HfZr2TiN4 (space group P-6m2); r2SCAN+SOC; E_f -1.83 eV atom⁻¹